First-principles data

Task: estimate the r2SCAN+rVV10 result for orthorhombic PbSbO2Cl [Cmcm].
Answer: E_f -1.51 eV per atom

Q: What does r2SCAN+rVV10 give for orthorhombic Mn3As2 [Ibam]?
A: The E_f is -0.41 eV per atom.

Q: What does r2SCAN give for tetragonal LiSrH2I [P4mm]?
A: The E_f is -0.93 eV per atom.

Task: estimate the PBE result for tetragonal Ni2PtGe [I4/mcm].
Answer: E_f -0.31 eV per atom

Q: What does r2SCAN give for monoclinic KIn(OH)4 [C2]?
A: The E_f is -1.39 eV per atom.

Task: estimate the HSE06 result for rhombohedral ZnCN2 [R-3m].
Answer: E_f -0.01 eV per atom

Task: estimate the HSE06 result for KTaN2 [I-42d].
Answer: E_f -0.96 eV per atom

Q: What does r2SCAN give for orthorhombic KPdH2 [Cmcm]?
A: The E_f is -0.02 eV per atom.

Task: estimate the r2SCAN result for rhombohedral Li15Cu8Si8 [R3m].
Answer: E_f -0.27 eV per atom

Task: estimate the r2SCAN result for pyrite-type PtBi2 [Pa-3].
Answer: E_f -0.27 eV per atom

Task: estimate the r2SCAN result for MgMoO4·H2O [P-1].
Answer: E_f -2.02 eV per atom

Q: What does r2SCAN+D4 give for orthorhombic (C3H7N6)2Cl2·H2O [Cmc21]?
A: The E_f is -0.39 eV per atom.